compound  space group  theory  calculated minimum direct band gap [eV]  calculated band gap with SOC [eV]  calculated direct gap Eg,dir with spin-orbit coupling included [eV]
B6C  R-3m  DFT-HSE06  0.17  0.13  0.17